First-principles data

An O atom (bonded to 1 In and 2 Ga at 1.83 to 2.15 Å) in amorphous mixed oxide of indium, gallium and zinc in the atomic proportions 1:4:1 (quenched sample no. 2, free of defects) was studied in r²SCAN with semicore states (remark: such values missed their lab check; a learned potential made the glass), where its quadrupole coupling C_Q of ¹⁷O equals 4.90 MHz.

An O atom (bonded to 2 Ga and 1 Zn; 3.90 Å from the defect) at an O vacancy (charge +2; the missing O was bonded to 1 In, 1 Ga and 2 Zn; nearest metals Zn at 2.1 Å, Zn at 2.2 Å, In at 2.4 Å, Ga at 2.5 Å and In at 3.0 Å) in amorphous mixed oxide of indium, gallium and zinc in the atomic proportions 2:1:3 was studied in DFT-r2SCAN (remark: such values missed their lab check; a learned potential made the glass), where its quadrupole coupling C_Q of ¹⁷O equals 4.31 MHz and its field-gradient asymmetry η equals 0.54.

Within HSE06 on r²SCAN geometries, an O atom (bonded to 1 Ga and 3 Zn; 3.28 Å from the defect) at an O vacancy holding one H (charge +1; as H on metal; the missing O was bonded to 1 Ga and 3 Zn; nearest metals Zn at 1.7 Å, Zn at 1.9 Å, Zn at 2.2 Å, Ga at 2.9 Å and Zn at 2.9 Å) in amorphous In-Ga-Zn oxide (In:Ga:Zn = 1:3:6) (remark: such values missed their lab check; a learned potential made the glass) is found to have a quadrupole coupling C_Q of ¹⁷O of -3.00 MHz.

Within LAK on r²SCAN geometries, an O atom (bonded to 1 In and 2 Ga; 3.44 Å from the defect) (the higher in coupling of 2 such) at an O vacancy (charge +2; the missing O was bonded to 1 In and 2 Ga; nearest metals Ga at 1.7 Å, Ga at 1.9 Å, In at 2.2 Å, In at 3.2 Å and Ga at 3.5 Å) in amorphous In-Ga oxide (In:Ga = 1:2) (remark: such values missed their lab check; a learned potential made the glass) is found to have a quadrupole coupling C_Q of ¹⁷O of 5.71 MHz.

An O atom (bonded to 2 In, 1 Ga and 1 Zn; 3.25 Å from the defect) at an O vacancy (charge +2; the missing O was bonded to 2 In and 1 Ga; nearest metals Ga at 2.0 Å, In at 2.4 Å, Zn at 2.8 Å, Ga at 2.8 Å and In at 2.8 Å) in low-density a-InGaZnO4 (ρ = 4.75 g/cm³) was studied in DFT-r2SCAN (remark: such values missed their lab check; a learned potential made the glass; includes a lasting rearrangement of the glass), where its quadrupole coupling C_Q of ¹⁷O equals 4.48 MHz and its field-gradient asymmetry η equals 0.34.

Within HSE06 on r²SCAN geometries, an O atom (bonded to 3 In and 1 Zn; 3.88 Å from the defect) at interstitial H (charge -1; as a hydroxyl; nearest metals Zn at 2.4 Å, Zn at 2.5 Å, In at 2.7 Å, Zn at 2.9 Å and Zn at 3.3 Å) in amorphous mixed oxide of indium, gallium and zinc in the atomic proportions 5:1:6 (remark: such values missed their lab check; a learned potential made the glass; it may ionize in a larger cell; metals trap two of the electrons, and in HSE06 such forms are almost never as stable as charge +1; the sign means little, as η is near 1) is found to have a quadrupole coupling C_Q of ¹⁷O of 3.45 MHz.

Within HSE06 on r²SCAN geometries, an O atom (bonded to 3 In and 1 Ga at 1.88 to 2.36 Å) in amorphous mixed oxide of indium, gallium and zinc in the atomic proportions 1:1:2 (quenched sample no. 2, free of defects) (remark: such values missed their lab check; a learned potential made the glass) is found to have a quadrupole coupling C_Q of ¹⁷O of 1.71 MHz.

Within LAK on r²SCAN geometries, an O atom (bonded to 3 In and 1 Zn at 2.04 to 2.18 Å) in In-Zn-O in the amorphous phase (In:Zn at. ratio 5:1) (quenched sample no. 1, free of defects) (remark: such values missed their lab check; a learned potential made the glass; the sign means little, as η is near 1) is found to have a quadrupole coupling C_Q of ¹⁷O of 0.92 MHz.

Within HSE06 on r²SCAN geometries, an O atom (bonded to 1 In and 2 Ga; 3.63 Å from the defect) at an O vacancy (charge +2; the missing O was bonded to 1 In, 1 Ga and 1 Zn; nearest metals Zn at 2.1 Å, Ga at 2.7 Å, In at 2.9 Å, Zn at 3.4 Å and Ga at 3.5 Å) in amorphous In-Ga-Zn oxide (In:Ga:Zn = 1:2:1) (remark: such values missed their lab check; a learned potential made the glass; includes a lasting rearrangement of the glass) is found to have a quadrupole coupling C_Q of ¹⁷O of 5.95 MHz.

Within DFT-r2SCAN, an O atom (bonded to 2 In and 1 Ga at 1.84 to 2.13 Å) in amorphous In-Ga-Zn oxide (In:Ga:Zn = 10:1:1) (defect-free, quenched sample 1) (remark: such values missed their lab check; a learned potential made the glass) is found to have a quadrupole coupling C_Q of ¹⁷O of 3.30 MHz and a field-gradient asymmetry η of 0.62.

Within LAK on r²SCAN geometries, an O atom (bonded to 1 In, 1 Ga and 1 Zn; 3.44 Å from the defect) at an O vacancy holding one H (charge -1; as H on metal; the missing O was bonded to 2 In and 2 Zn; nearest metals In at 1.3 Å, In at 1.7 Å, In at 2.8 Å, Zn at 3.8 Å and Ga at 3.8 Å) in amorphous mixed oxide of indium, gallium and zinc in the atomic proportions 3:1:2 (remark: such values missed their lab check; a learned potential made the glass; metals trap two of the electrons, and in HSE06 such forms are almost never as stable as charge +1) is found to have a quadrupole coupling C_Q of ¹⁷O of 5.53 MHz.

An O atom (bonded to 2 Ga and 1 Zn; 3.46 Å from the defect) at interstitial H (charge -1; as a hydroxyl; nearest metals Ga at 2.4 Å, Ga at 2.4 Å, Zn at 2.9 Å, Ga at 2.9 Å and Ga at 3.3 Å) in amorphous Ga-Zn oxide (Ga:Zn = 5:1) was studied in LAK on r²SCAN geometries (remark: such values missed their lab check; a learned potential made the glass; metals trap two of the electrons, and in HSE06 such forms are almost never as stable as charge +1), where its quadrupole coupling C_Q of ¹⁷O equals 5.48 MHz.

An O atom (bonded to 2 In and 1 Zn; to 2 In, 1 Ga and 1 Zn without the defect; 2.61 Å from the defect) at an O vacancy holding one H (charge -1; as H on metal; the missing O was bonded to 2 In, 1 Ga and 1 Zn; nearest metals In at 1.5 Å, In at 1.8 Å, In at 2.6 Å, In at 2.8 Å and Ga at 3.4 Å) in amorphous In-Ga-Zn oxide (In:Ga:Zn = 2:3:1) was studied in DFT-r2SCAN (remark: such values missed their lab check; a learned potential made the glass; metals trap two of the electrons, and in HSE06 such forms are almost never as stable as charge +1), where its quadrupole coupling C_Q of ¹⁷O equals 4.57 MHz and its field-gradient asymmetry η equals 0.19.

An O atom (bonded to 1 In and 3 Zn; 3.29 Å from the defect) at interstitial H (charge -1; as a hydroxyl; nearest metals Zn at 2.5 Å, Zn at 2.5 Å, In at 2.5 Å, Zn at 2.6 Å and Zn at 2.8 Å) in In-Zn-O in the amorphous phase (In:Zn at. ratio 1:2) was studied in LAK on r²SCAN geometries (remark: such values missed their lab check; a learned potential made the glass; metals trap two of the electrons, and in HSE06 such forms are almost never as stable as charge +1), where its quadrupole coupling C_Q of ¹⁷O equals 1.65 MHz.

Within DFT-r2SCAN, an O atom (bonded to 1 In and 3 Zn; 2.87 Å from the defect) at an O vacancy holding one H (charge -1; as H on metal; the missing O was bonded to 4 Zn; nearest metals Zn at 1.8 Å, Zn at 1.9 Å, Zn at 2.4 Å, Zn at 2.6 Å and Zn at 3.2 Å) in amorphous In-Zn oxide (In:Zn = 1:5) (remark: such values missed their lab check; a learned potential made the glass; it may ionize in a larger cell; metals trap two of the electrons, and in HSE06 such forms are almost never as stable as charge +1) is found to have a quadrupole coupling C_Q of ¹⁷O of 2.91 MHz and a field-gradient asymmetry η of 0.25.

An O atom (bonded to 2 Ga and 2 Zn at 1.90 to 2.11 Å) in Ga-Zn-O in the amorphous phase (Ga:Zn at. ratio 1:1) (quenched sample no. 2, free of defects) was studied in LAK on r²SCAN geometries (remark: such values missed their lab check; a learned potential made the glass), where its quadrupole coupling C_Q of ¹⁷O equals 1.77 MHz.

An O atom (bonded to 1 Ga and 3 Zn; 3.68 Å from the defect) at an O vacancy holding two H (charge +2; as one H on metal and a hydroxyl; the missing O was bonded to 1 Ga and 2 Zn; nearest metals Ga at 1.8 Å, Zn at 1.9 Å, Zn at 2.9 Å, Ga at 3.3 Å and Zn at 3.4 Å) in amorphous mixed oxide of indium, gallium and zinc in the atomic proportions 1:1:4 was studied in HSE06 on r²SCAN geometries (remark: such values missed their lab check; a learned potential made the glass), where its quadrupole coupling C_Q of ¹⁷O equals 2.05 MHz.

Within DFT-r2SCAN, an O atom (neighbours Ga at 1.98 Å (which has 4 O), In at 2.13 Å (5 O), In at 2.24 Å (6 O), In at 2.25 Å (6 O); 2.62 Å from the defect) at an O vacancy holding two H (charge 0; as two H on metals; the missing O was bonded to 2 In and 2 Ga; nearest metals Ga at 2.1 Å, In at 2.1 Å, Ga at 2.2 Å, In at 2.5 Å and Ga at 3.3 Å) in In-Ga-O in the amorphous phase (In:Ga at. ratio 3:1) (remark: such values missed their lab check; a learned potential made the glass) is found to have a quadrupole coupling C_Q of ¹⁷O of 2.26 MHz and a field-gradient asymmetry η of 0.33.

Within HSE06 on r²SCAN geometries, an O atom (bonded to 1 In, 1 Ga and 2 Zn; 3.24 Å from the defect) at interstitial H (charge +1; as a hydroxyl; nearest metals Zn at 2.3 Å, Zn at 2.5 Å, In at 2.7 Å, Ga at 2.9 Å and Ga at 3.0 Å) in amorphous mixed oxide of indium, gallium and zinc in the atomic proportions 2:2:1 (remark: such values missed their lab check; a learned potential made the glass; includes a lasting rearrangement of the glass) is found to have a quadrupole coupling C_Q of ¹⁷O of 2.13 MHz.

Within HSE06 on r²SCAN geometries, an O atom (bonded to 3 In and 1 Ga; 3.94 Å from the defect) (the higher in coupling of 2 such) at an O vacancy holding two H (charge +2; as one H on metal and a hydroxyl; the missing O was bonded to 4 In; nearest metals In at 2.1 Å, In at 2.3 Å, In at 2.6 Å, In at 2.6 Å and In at 3.3 Å) in amorphous In-Ga-Zn oxide (In:Ga:Zn = 4:2:3) (remark: such values missed their lab check; a learned potential made the glass) is found to have a quadrupole coupling C_Q of ¹⁷O of 1.59 MHz.

An O atom (bonded to 2 In and 1 Ga at 1.84 to 2.18 Å) in amorphous In-Ga-Zn oxide (In:Ga:Zn = 2:1:1) (defect-free, quenched sample 6) was studied in HSE06 on r²SCAN geometries (remark: such values missed their lab check; a learned potential made the glass), where its quadrupole coupling C_Q of ¹⁷O equals 5.69 MHz.

Within DFT-r2SCAN, an O atom (bonded to 2 Ga; to 3 Ga without the defect; 2.75 Å from the defect) at an O vacancy (charge 0; the missing O was bonded to 2 In and 2 Ga; nearest metals In at 2.0 Å, In at 2.0 Å, Ga at 2.1 Å, Ga at 2.5 Å and Ga at 3.1 Å) in amorphous In-Ga oxide (In:Ga = 1:5) (remark: such values missed their lab check; a learned potential made the glass) is found to have a quadrupole coupling C_Q of ¹⁷O of 5.27 MHz and a field-gradient asymmetry η of 0.89.

Within LAK on r²SCAN geometries, an O atom (bonded to 4 In and 1 Zn; 3.76 Å from the defect) at an O vacancy holding one H (charge -1; as H on metal; the missing O was bonded to 2 Ga and 1 Zn; nearest metals Zn at 1.7 Å, Ga at 1.8 Å, Ga at 2.6 Å, Zn at 2.9 Å and In at 3.2 Å) in amorphous mixed oxide of indium, gallium and zinc in the atomic proportions 2:1:2 (remark: such values missed their lab check; a learned potential made the glass; it may ionize in a larger cell; metals trap two of the electrons, and in HSE06 such forms are almost never as stable as charge +1; includes a lasting rearrangement of the glass) is found to have a quadrupole coupling C_Q of ¹⁷O of 1.42 MHz.

An O atom (bonded to 1 In and 2 Ga; 3.82 Å from the defect) at interstitial H (charge +1; as a hydroxyl; nearest metals Ga at 2.4 Å, Ga at 2.5 Å, Ga at 2.5 Å, Ga at 2.7 Å and In at 3.2 Å) in amorphous In-Ga-Zn oxide (In:Ga:Zn = 1:3:2) was studied in DFT-r2SCAN (remark: such values missed their lab check; a learned potential made the glass), where its quadrupole coupling C_Q of ¹⁷O equals 5.07 MHz and its field-gradient asymmetry η equals 0.33.